monoclinic hafnium oxide, Ba(Hf)–F(O) pair, charge 0, spin 1/2, on the O site with 3 Hf at a mean 2.08 Å, about C1 symmetry, nucleus: F with 2 Hf at 2.06 to 2.19 Å and 1 Ba at 2.40 Å, part of the defect, 4.95 Å from the atom with the most spin; hybrid DFT (HSE06) (remark: this charge is never the stable one; in a test radical the isotropic part was over 25% off the all-electron value); principal fluorine-19 hyperfine coupling closest to zero -1.05 MHz; principal value of A(¹⁹F) with the second-largest magnitude -1.37 MHz; ¹⁹F hyperfine A-tensor eigenvalue with the largest absolute value 2.39 MHz; core-polarization contribution to the isotropic ¹⁹F hyperfine constant 0.02 MHz
zircon-type ZrSiO₄, F(O)–N(O) pair, charge +1, spin 1/2, about Cs symmetry, nucleus: F with 1 Si at 1.66 Å and 2 Zr at 2.34 to 2.61 Å, part of the defect, 2.61 Å from the atom with the most spin; hybrid DFT (HSE06) (remark: in a test radical the isotropic part was over 25% off the all-electron value); principal fluorine-19 hyperfine coupling closest to zero -7.56 MHz; principal value of A(¹⁹F) with the second-largest magnitude -12.6 MHz; ¹⁹F hyperfine A-tensor eigenvalue with the largest absolute value -16.3 MHz; core-polarization contribution to the isotropic ¹⁹F hyperfine constant -0.05 MHz
magnesium oxide, F(O)–Hᵢ pair, charge +1, spin 1/2, about C3v symmetry, nucleus: F with 1 H at 1.98 Å and 3 Mg at 2.05 Å, part of the defect, 1.98 Å from the atom with the most spin; hybrid DFT (HSE06) (remark: this charge is never the stable one; in a test radical the isotropic part was over 25% off the all-electron value); principal fluorine-19 hyperfine coupling closest to zero 445 MHz; principal value of A(¹⁹F) with the second-largest magnitude 445 MHz; ¹⁹F hyperfine A-tensor eigenvalue with the largest absolute value 722 MHz; core-polarization contribution to the isotropic ¹⁹F hyperfine constant -54.5 MHz